Rb3NbTe4 [I-43m] by r2SCAN+rVV10 => computed band gap 1.32 eV
orthorhombic dilanthanum tritelluride [Pnma, #62], no spin by r2SCAN+rVV10 => computed band gap 0.52 eV; vs lab value: La2Te3 (I-43d): band gap = 1.4 eV
HfPdAuAl [P42/mmc], no spin by r2SCAN => density 12.42 g/cm³, cohesive energy 5.05 eV/atom, states at Fermi level 0.447 per eV per atom
tetragonal intermetallic Ta2PtSn3 [P4/mmm, #123] by r2SCAN => density 11.59 g/cm³, energy above competing phases 763 meV/atom, cohesive energy 4.76 eV/atom
tetragonal strontium zirconium oxide Sr3Zr2O7 [I4/mmm, #139] by r2SCAN => shear modulus 80 GPa, Young's modulus 202 GPa
trigonal La2WO5(O2) [P3, #143] by r2SCAN+rVV10 => energy of formation -2.94 eV/atom
Sn4Ge [Imma], (107) surface by r2SCAN => surface energy 0.71 J/m2
Ga2Ge3Bi5 [P1] by r2SCAN+rVV10 => energy of formation 0.06 eV/atom